{"formula": "orthorhombic Ir₂Se₃ (iridium(III) selenide)", "sg": "Pbcn", "case": "no spin", "xc": "HSE06+D3", "calculated least direct gap [eV]": 1.10, "density [g/cm³]": 11.79}
{"formula": "orthorhombic UO₂Br₂ (uranyl bromide)", "sg": "Pnma", "xc": "r²SCAN", "calculated least direct gap [eV]": 1.55}
{"formula": "rhombohedral RbBrO₃ (rubidium bromate)", "sg": "R3m", "xc": "HSE", "calculated least direct gap [eV]": 5.40}
{"formula": "NaSrVO4", "sg": "P21/c", "xc": "r²SCAN", "calculated least direct gap [eV]": 4.21}
{"formula": "K4V2O7", "sg": "C2", "xc": "HSE", "calculated least direct gap [eV]": 5.18}
{"formula": "monoclinic V₅S₈ (pentavanadium octasulfide)", "sg": "C2/m", "xc": "r²SCAN", "calculated least direct gap [eV]": 0.24}
{"formula": "NaLiO", "sg": "P4/nmm", "xc": "HSE", "calculated least direct gap [eV]": 5.10}
{"formula": "MgV4O5", "sg": "I4/m", "xc": "r²SCAN", "calculated least direct gap [eV]": 1.66}
{"formula": "tetragonal SrHI (strontium hydride iodide)", "sg": "P4/nmm", "xc": "HSE", "calculated least direct gap [eV]": 4.46}
{"formula": "monoclinic BeCO₃ (beryllium carbonate)", "sg": "Cc", "xc": "HSE", "calculated least direct gap [eV]": 7.98, "density [g/cm³]": 2.12}
{"formula": "rhombohedral K₂BaW₂O₈ (potassium barium tungsten oxide)", "sg": "R-3m", "xc": "HSE", "calculated least direct gap [eV]": 6.46}
{"formula": "orthorhombic RbOH·H₂O", "sg": "Cmc2₁", "xc": "HSE", "calculated least direct gap [eV]": 6.20}
{"formula": "triclinic FeOsF₆ (iron osmium fluoride)", "sg": "P-1", "xc": "r2SCAN+U", "calculated least direct gap [eV]": 0.75}
{"formula": "monoclinic As3 O2 S3 Sb1", "sg": "P2₁/m", "xc": "r2SCAN+D4", "calculated least direct gap [eV]": 2.01}
{"formula": "tetragonal Al4 As3 Cu1 S2", "sg": "I-4m2", "xc": "HSE", "calculated least direct gap [eV]": 2.10}
{"formula": "monoclinic BaSrCe₂O₆ (barium strontium cerium oxide)", "sg": "P2₁/m", "xc": "HSE", "calculated least direct gap [eV]": 4.17}